First-principles data

[HSE06+D3(BJ)] Si2STeSe2 (Cm, no. 8): calculated energy gap = 2.12 eV
[PBE0] monoclinic gallia, uniaxial [010] strain of +2%, laterally clamped: calculated energy gap = 4.70 eV; vs experiment: unstrained Ga2O3 (β, C2/m): band gap 4.6 eV
[DFT-HSE06] K2SnHfTe2Se2 (P2/m, no. 10): calculated energy gap = 0.60 eV
[DFT-HSE06] Cd4SbAsBr2 (I-4, no. 82), at the lattice parameters of Cd4SbAsI2: calculated energy gap = 1.19 eV